First-principles data

## cubic NF3 (No. 217)
BSE on r2SCAN results
linear dichroism at the F 1s absorption edge: 0.00 Mb
Bethe-Salpeter exciton binding energy Eb of the first F 1s absorption peak: 8.6 eV